Calculated properties

K2MnIn2O6 (potassium manganese indium oxide) (C2/m)
functional: r2SCAN+U
total magnetic moment per atom: 0.00 μB/atom

Hf-Zr-Cr compound HfZrCr4 (F222)
functional: DFT-r2SCAN
bulk elastic modulus: 70 GPa

Ba4Sb6O19 (I23), 121Sb Mössbauer spectroscopy
functional: DFT-r2SCAN
Sb IS vs. InSb: 8.13 mm/s
eQV_zz(Sb): -2.04 mm/s
electric field gradient V_zz at Sb: 4.65 ×10²¹ V/m²
η_Q(Sb): 0.77

Rb4KBr5 (rubidium potassium bromide) (Immm)
functional: r2SCAN+rVV10
volume per atom: 39.1 Å^3/atom

BiRuO4 (bismuth ruthenium oxide) (Pc)
functional: r2SCAN shifted to the HSE06 gap
n_∞: 3.52
ion-clamped dielectric constant: 12.4
n at 589 nm: 3.84
Δn(λ → ∞): 0.653
Δn at 589 nm: 0.890
direct absorption edge (α = 1 μm⁻¹): 1.45 eV

BaCaNiF7 (P21/c)
functional: r2SCAN+U
Ba 5p PDOS per atom integrated over occupied states: 6.0
occupied Ba 5p band centre relative to the VBM: -8.97 eV
Ni 3d PDOS per atom integrated over occupied states: 7.9
occupied Ni 3d band centre relative to the VBM: -3.05 eV
F 2p PDOS per atom integrated over occupied states: 5.7
occupied F 2p band centre relative to the VBM: -2.17 eV

Ca2Ni3Ge (calcium nickel germanide) (R-3m)
functional: DFT-r2SCAN
dip position in the reflection spectrum: 400 nm
reflectance at the dip: 34 %

BeZnSi2As4 (I-4)
functional: DFT-r2SCAN
occupied As 4p band centre relative to the VBM: -3.15 eV